First-principles data

r2SCAN+rVV10 run on lanthanum magnesium nitride La₃MgN (Pm3̄m) finished: 5d-projected local density of states at the Fermi level per eV per lanthanum atom = 1.13, 4f-projected local density of states at the Fermi level per eV per lanthanum atom = 0.073, 2p-projected local density of states at the Fermi level per eV per nitrogen atom = 0.043